Fe13Ni (Amm2, orthorhombic), (100)-plane biaxial strain: +1.5%, cell clamped out of plane by GGA-PBEsol (remark: doubtful) => average nearest-neighbour interatomic distance 2.400 angstrom, shortest Fe nearest-neighbour distance 2.388 angstrom, maximum first-shell bond length around iron 2.547 angstrom
Re3Fe7Ni2Pd2 (P4mm, tetragonal) by r²SCAN (remark: doubtful: it includes the strain energy of another functional's geometry) => formation enthalpy 0.12 eV/atom
LiYbSe2 (R-3m, rhombohedral), using the LiYbS2 cell parameters by GGA-PBEsol => C13 56.76 GPa, C33 125.8 GPa, C44 49.80 GPa, ν (Hill average) 0.265, longitudinal sound velocity vl (polycrystalline) 4.452 km/s, transverse sound velocity vt of the polycrystalline aggregate 2.516 km/s
K2PdHg2Cl8 (C2/m, monoclinic), (100) biaxial strain, ε = +3% by DFT-LDA (remark: doubtful: it relaxed to a cell whose proportions differ from the given one's by over 8%) => cell volume per atom 23.3 Å³/atom
AgCo2AlTe4 (I-42m, tetragonal) by DFT-LDA (remark: not the ground state; doubtful) => electronic DOS in a window of about ±0.2 eV centered on the Fermi energy 0.883 states/eV per atom
In2CuVS4 (Amm2, orthorhombic) by HSE => electronic DOS in a window of about ±0.2 eV centered on the Fermi energy 0.040 states/eV per atom, degree of spin polarisation around EF 53.87 %, largest single-site spin moment (m_max) 2.005 μB
ordered MgS0.125Se0.875 (P3m1, trigonal) by r²SCAN => calculated direct band gap 3.402 eV
Ti3Ge (Pm-3n) by SG4 => electronic DOS in a window of about ±0.2 eV centered on the Fermi energy 1.480 states/eV per atom, Hill shear modulus 60.45 GPa, VRH Young's modulus 157.7 GPa, C11 237.5 GPa, C12 82.99 GPa, C44 51.27 GPa
orthorhombic perovskite ScVO3 by Hartree-Fock => largest single-site spin moment (m_max) 1.712 μB
NbCu7 (Fm-3m, cubic), (001) biaxial strain, ε = -0.8% by GGA-PBEsol => average in-plane normal stress (+ tensile, − compressive) -1.209 GPa
Ta4TiCrFe2 (P4/mmm) by rMS-RPBEl => net spin moment 0.10 μB per atom
Ti5Mo4Al (P4/mmm, tetragonal) by PET-OMAD-S (machine-learned potential) (remark: without LO-TO splitting) => highest-frequency Γ mode without LO–TO splitting 306 cm⁻¹